crystal, symmetry, method, theoretical E_g [eV]
TlCa2BiCl8, "P2/m, No. 10", HSE06, 3.51